| crystal | theory | remark | energy change on exchange with a surface atom [eV] |
|---|---|---|---|
| single Cu adatom on a 2-ML pseudomorphic Ni film on Cu(100) | PBEsol | the added element's arrangement is assumed | 0.330 |